Ti₃Pt₂Bi₂ (space group I4/mmm, #139), (001) slab by r2SCAN+rVV10 → work function 4.31 eV